Calculated properties

compound  symmetry  method  average potassium insertion voltage [V]
VMoF₆  Fm3̄m  r2SCAN+U  2.72